DFT results

crystal; symmetry; functional; work function [eV]
LaAu₂Zn₃(20-21) slab; P6/mmm; DFT-r2SCAN; 3.61